| compound | space group | method | remark | formation enthalpy [eV atom⁻¹] |
|---|---|---|---|---|
| AlIn2PAs2 | No. 119 | SCAN+rVV10 | doubtful: it includes the strain energy of another functional's geometry | -0.39 |